Computed values

tin in the (001) face of silicon at −1 percent strain with the chlorine chemical potential set to Δμ = −0.27 eV by LDA => surface energy per unit area 0.599 J m⁻², clearing threshold in Δμ -1.01 eV, distance from a phase boundary 0.74 eV, segregation energy E_seg -0.0881 eV